Calculations on Cl in the Σ11 (332) symmetric grain boundary with a [1-10] tilt axis in bcc Mo (solute coverage of 1.07 nm⁻²) with PBEsol (remark: the same calculation in r2SCAN missed its lab check) yield an E_seg at the most stable site (reference: most stable site in bulk Mo, negative = bound) of -1.56 eV.